Calculated properties

| compound | space group | case | functional | remark | substitutional energy [eV] |
|---|---|---|---|---|---|
| Al₃Ga₂InSb₆ | Cm | Si_Ga center (site 2 of 2), 1 in 6 | DFT-PBEsol | doubtful | 1.03 |
| Al₂C | P3̄m1 | Sn_Al center, 1 in 18 | DFT-r2SCAN | doubtful | 1.72 |